Compound	System	Theory	Remark	Result
tetragonal W2N of β-Mo2N type, bare (001) surface	ordered monolayer of the phosphonic acid C8H19O3P (R-PO(OH)2 → RPO3H* + ½ H2, R = octyl), surface density 3.64 molecules per nm², 2 in each cell	BEEF-vdW on rev-vdW-DF2 geometries	not checked against measurements; the uncoated surface has a lower, rebuilt form	average reaction energy per adsorbate (uncoated surface and gas as reference, negative = favourable) -3.52 eV
bare (110) surface of RuO2	ordered monolayer of the amine C18H39N (R-NH2 → RNH2*, R = octadecyl), surface density 5.1 molecules per nm², 2 in each cell	rev-vdW-DF2	not checked against measurements; r2SCAN+rVV10's magnetism here may be an artefact; without spin, though the layer may be magnetic	average reaction energy per adsorbate (uncoated surface and gas as reference, negative = favourable) -2.76 eV; ΔE_rxn per unit area (vs uncoated surface + gas, negative if exothermic) -14.1 eV/nm²
clean Ni(111)	ordered monolayer of the carboxylic acid C12H25NO2 (R-COOH → RCOO* + ½ H2, R = 11-aminoundecyl), surface density 3.85 molecules per nm², 1 in each cell	r²SCAN+rVV10 on rev-vdW-DF2 geometries	not checked against measurements	average reaction energy per adsorbate (uncoated surface and gas as reference, negative = favourable) -2.17 eV; φ (uncoated substrate) 5.00 eV
bare wurtzite ZnO(10-10)	ordered monolayer of the phosphonic acid C6H2F5O3P (R-PO(OH)2 → RPO3H* + H*, R = pentafluorophenyl, H* on a surface anion), 3.98 molecules per nm², 2 per cell	r²SCAN+rVV10 on rev-vdW-DF2 geometries	not checked against measurements; protons moved, so the layer isn't quite the equation's product	average reaction energy per adsorbate (uncoated surface and gas as reference, negative = favourable) -3.62 eV
bare tetragonal SrTiO3(001), TiO2-ended	ordered monolayer of the thiol C10H5F17S (R-SH → RS* + H*, R = 1H,1H,2H,2H-perfluorodecyl, H* on a surface anion), 3.3 molecules per nm², 1 per cell	rev-vdW-DF2	not checked against measurements	average reaction energy per adsorbate (uncoated surface and gas as reference, negative = favourable) -1.65 eV; ΔE_rxn per unit area (vs uncoated surface + gas, negative if exothermic) -5.4 eV/nm²
bare W(110)	ordered monolayer of the carboxylic acid C11H5F17O2 (R-COOH → RCOO* + ½ H2, R = 1H,1H,2H,2H-perfluorodecyl), 2.36 molecules per nm², 1 per cell	r²SCAN+rVV10 on rev-vdW-DF2 geometries	not checked against measurements; a carboxylate has bent over, and binds through its carbon too	average reaction energy per adsorbate (uncoated surface and gas as reference, negative = favourable) -3.15 eV
bare CoSi2(111), ending in a Si-Co-Si trilayer	ordered monolayer of the carboxylic acid C19H38O2 (R-COOH → RCOO* + ½ H2, R = octadecyl), surface density 3.28 molecules per nm², 2 in each cell	BEEF-vdW on rev-vdW-DF2 geometries	not checked against measurements	average reaction energy per adsorbate (uncoated surface and gas as reference, negative = favourable) -1.95 eV; φ (uncoated substrate) 5.37 eV
clean Al(111)	ordered monolayer of the phosphonic acid C12H27O3P (R-PO(OH)2 → RPO3* + H2, R = dodecyl), surface density 4.84 molecules per nm², 1 in each cell	optB88-vdW on rev-vdW-DF2 geometries	not checked against measurements; a thicker slab binds a little more weakly; the molecules pull a cation off the surface, and may etch it	average reaction energy per adsorbate (uncoated surface and gas as reference, negative = favourable) -5.68 eV
bare (10-10) surface of AlN	ordered monolayer of the carboxylic acid C7H5F9O2 (R-COOH → RCOO* + H*, R = 1H,1H,2H,2H-perfluorohexyl, H* on a surface anion), surface density 2.59 molecules per nm², 2 in each cell	optB88-vdW on rev-vdW-DF2 geometries	not checked against measurements	average reaction energy per adsorbate (uncoated surface and gas as reference, negative = favourable) -5.37 eV
bare (110) surface of RuAl	ordered monolayer of the thiol C6HF5S (R-SH → RS* + ½ H2, R = pentafluorophenyl), surface density 3.19 molecules per nm², 2 in each cell	rev-vdW-DF2	not checked against measurements; r2SCAN+rVV10's magnetism here may be an artefact	average reaction energy per adsorbate (uncoated surface and gas as reference, negative = favourable) -2.24 eV; ΔE_rxn per unit area (vs uncoated surface + gas, negative if exothermic) -7.1 eV/nm²; φ (uncoated substrate) 4.95 eV
bare (110) surface of NiAl	ordered monolayer of the phosphonic acid C12H24F3O3P (R-PO(OH)2 → RPO3H* + ½ H2, R = 12,12,12-trifluorododecyl), surface density 4.33 molecules per nm², 1 in each cell	rev-vdW-DF2	not checked against measurements	average reaction energy per adsorbate (uncoated surface and gas as reference, negative = favourable) -3.30 eV; ΔE_rxn per unit area (vs uncoated surface + gas, negative if exothermic) -14.3 eV/nm²; φ (uncoated substrate) 4.95 eV
pristine (001) facet of monoclinic-phase ZrO2	ordered monolayer of the phosphonic acid C10H6F17O3P (R-PO(OH)2 → RPO3H* + H*, R = 1H,1H,2H,2H-perfluorodecyl, H* on a surface anion), surface density 1.86 molecules per nm², 1 in each cell	optB88-vdW on rev-vdW-DF2 geometries	not checked against measurements; the surface may rebuild to a lower form; protons moved, so the layer isn't quite the equation's product; includes a rearrangement of the surface; the reference surface relaxed to a lower form	average reaction energy per adsorbate (uncoated surface and gas as reference, negative = favourable) -5.19 eV